DFT results

[PET-MAD-S 1.6 (machine-learned potential)] Y4Po3Te (Pm-3m) (remark: doubtful: the cell and its end members may not have kept one structure): energy relative to the composition-weighted average of YPo and YTe in their Fm-3m forms = 8.858 meV/atom